crystal	space group	system	theory	result
Y2Co2Ge2C	C2/m	-	DFT-r2SCAN	E_form -0.62 eV per atom
rhombohedral PrNi₃	R-3m	-	DFT-r2SCAN	cell volume per atom 14.9 Å³/atom
monoclinic V₂Mo₂O₁₁ (10-1)	P2₁/m	-	r²SCAN+U	surface energy γ 0.20 J/m²
tetragonal rubidium hydrosulfide (RbSH)	I4/m	-	r²SCAN+rVV10	depth of the in-gap state of the self-trapped hole 1.88 eV; EST(h⁺) 0.41 eV
triclinic Zn₂FeV₃O₁₁	P-1	-	r²SCAN+U	E_form -2.12 eV per atom
monoclinic Mg₂Cd₂TeSe₃	C2	O interstitial	DFT-r2SCAN	binding energy of a single interstitial O atom 1.02 eV; change in cell volume induced by one extra oxygen atom 3.7 Å³; change in the cell's net magnetic moment due to a single oxygen interstitial 0.00 Bohr magnetons
tetragonal Y₅Al₃C₄	P4/mbm	-	r²SCAN+rVV10	E_form -0.54 eV per atom
tetragonal NaAcS₂	I4₁/amd	-	DFT-r2SCAN	cell volume per atom 27.8 Å³/atom